{"formula": "La2Ru3Fe", "sg": "R-3m", "xc": "GGA-PBEsol", "mean density of states in a window of roughly ±0.4 eV centred on E_F [states/eV per atom]": 1.170, "spin polarization near the Fermi level [%]": -19.54, "highest spin moment of any atom [Bohr magnetons]": 2.376}
{"formula": "Sr2ZrAlO6", "sg": "Fm-3m", "case": "neutral Zr vacancy, 40-atom cell", "xc": "TASK", "mean density of states in a window of roughly ±0.4 eV centred on E_F [states/eV per atom]": 0.822}
{"formula": "Mg12B23C", "sg": "C2", "case": "pair arrangement: intermediate", "xc": "HSE", "mean density of states in a window of roughly ±0.4 eV centred on E_F [states/eV per atom]": 0.167}
{"formula": "Sc3Si5", "sg": "P31m", "case": "neutral interstitial Sc (Sc_{i}), 24-atom supercell", "xc": "r²SCAN", "remark": "doubtful: the average over energy may be far from the value at the Fermi level itself, and can even change the other way", "mean density of states in a window of roughly ±0.4 eV centred on E_F [states/eV per atom]": 0.403}
{"formula": "CaPtGa", "sg": "P-6m2", "case": "neutral B interstitial, 36-atom cell", "xc": "HISS", "mean density of states in a window of roughly ±0.4 eV centred on E_F [states/eV per atom]": 0.424}
{"formula": "BaTaNb3O6", "sg": "I4/mmm", "xc": "GGA-PBEsol", "mean density of states in a window of roughly ±0.4 eV centred on E_F [states/eV per atom]": 0.252, "formation energy referenced to the P4/mmm phases of BaNb4O6 and BaTa4O6 [meV atom⁻¹]": -6.231}
{"formula": "Mn3Sn", "sg": "P63/mmc", "case": "Mn-site Lu (Lu_{Mn}), substituted fraction x = 1/18", "xc": "r²SCAN", "mean density of states in a window of roughly ±0.4 eV centred on E_F [states/eV per atom]": 0.732, "spin polarization near the Fermi level [%]": -51.30, "net spin magnetic moment per cell [Bohr magnetons]": 64.26, "highest spin moment of any atom [Bohr magnetons]": 3.950}
{"formula": "Ti8C3N4", "sg": "C2/m", "case": "neutral Ti-site vacancy (V_{Ti}) (next to 3 C and 2 N), 30-atom supercell", "xc": "r2SCAN+D3(BJ)-ATM", "mean density of states in a window of roughly ±0.4 eV centred on E_F [states/eV per atom]": 0.302}
{"formula": "SrCu2O3", "sg": "Cmmm", "case": "O-site F (F_{O}) (3-fold site), 16.7% F-doped", "xc": "r²SCAN", "mean density of states in a window of roughly ±0.4 eV centred on E_F [states/eV per atom]": 0.304}
{"formula": "Ba5Cd6", "sg": "P-6m2", "xc": "r²SCAN", "mean density of states in a window of roughly ±0.4 eV centred on E_F [states/eV per atom]": 0.869}
{"formula": "Sr8RhAu2", "sg": "C2/m", "xc": "optB88-vdW", "mean density of states in a window of roughly ±0.4 eV centred on E_F [states/eV per atom]": 0.660}
{"formula": "La3Pt4Zn4", "sg": "C2/m", "case": "Zn-site Cd (Cd_{Zn}), substituted fraction x = 1/12", "xc": "r²SCAN", "mean density of states in a window of roughly ±0.4 eV centred on E_F [states/eV per atom]": 0.499}
{"formula": "Y3PtAl3Si2", "sg": "P-62m", "xc": "r²SCAN", "mean density of states in a window of roughly ±0.4 eV centred on E_F [states/eV per atom]": 0.355}
{"formula": "Nb3GaC2", "sg": "P63/mmc", "xc": "GGA-PBEsol", "mean density of states in a window of roughly ±0.4 eV centred on E_F [states/eV per atom]": 0.305}
{"formula": "Pt7AlGe2", "sg": "I4/mmm", "xc": "LDA", "mean density of states in a window of roughly ±0.4 eV centred on E_F [states/eV per atom]": 0.426}
{"formula": "Sn4Si4C3Ge5", "sg": "P1", "xc": "optPBE-vdW", "mean density of states in a window of roughly ±0.4 eV centred on E_F [states/eV per atom]": 0.098}
{"formula": "TiCuB", "sg": "Cmcm", "case": "B-site Ga (Ga_{B}), substituted fraction x = 1/10", "xc": "GGA-PBEsol", "mean density of states in a window of roughly ±0.4 eV centred on E_F [states/eV per atom]": 0.338}
{"formula": "Ca2Sc2Sb2P", "sg": "I4/mmm", "case": "neutral Sc-site vacancy (V_{Sc}), 35-atom supercell", "xc": "HSEsol", "mean density of states in a window of roughly ±0.4 eV centred on E_F [states/eV per atom]": 0.314}
{"formula": "NbSiSb", "sg": "P4/nmm", "case": "Sb-site Ga (Ga_{Sb}), substituted fraction x = 1/8", "xc": "HSE", "mean density of states in a window of roughly ±0.4 eV centred on E_F [states/eV per atom]": 0.203}
{"formula": "TaMoIr2", "sg": "P4/mmm", "xc": "r²SCAN", "mean density of states in a window of roughly ±0.4 eV centred on E_F [states/eV per atom]": 0.728}
{"formula": "TaNi6Zn", "sg": "P-6m2", "case": "neutral Ni vacancy (site 1 of 2), 24-atom cell", "xc": "vdW-DF-cx", "remark": "doubtful: the average over energy may be far from the value at the Fermi level itself, and can even change the other way", "mean density of states in a window of roughly ±0.4 eV centred on E_F [states/eV per atom]": 0.761}
{"formula": "Sc4GeTe4", "sg": "C2/m", "case": "Te-site I (I_{Te}) (4-fold site), substituted fraction x = 1/24", "xc": "LDA", "mean density of states in a window of roughly ±0.4 eV centred on E_F [states/eV per atom]": 0.199}
{"formula": "Cu4Al", "sg": "C2/m", "xc": "r²SCAN", "mean density of states in a window of roughly ±0.4 eV centred on E_F [states/eV per atom]": 0.299}
{"formula": "ScAg2Sb", "sg": "P4/mmm", "case": "neutral Sb-site vacancy (V_{Sb}), 32-atom supercell", "xc": "r²SCAN", "mean density of states in a window of roughly ±0.4 eV centred on E_F [states/eV per atom]": 0.394}